Simulation summary

- BaNi4O7 (P63/m): PBEsol density of states within about 0.4 eV of the Fermi level 0.495 states/eV per atom, spin polarisation near the Fermi level -37.14 %, largest spin moment on one atom 1.323 μB
- PtNi$_{3}$S$_{6}$ (R-3), R-3 configuration, 50% heteroatomic pairs: r2SCAN density of states within about 0.4 eV of the Fermi level 0.543 states/eV per atom, energy relative to the R3 order -1.424 meV/atom
- AgCu2O4 (Imma), -1% biaxial strain in the (010) plane: PBEsol density of states within about 0.4 eV of the Fermi level 0.465 states/eV per atom, energy relative to the unstrained cell 1.306 meV/atom, mean in-plane stress, positive in tension -1.321 GPa
- Hf4AlC3 (P63/mmc), -0.5% biaxial strain in the (11-20) plane: MS-PBEl density of states within about 0.4 eV of the Fermi level 0.214 states/eV per atom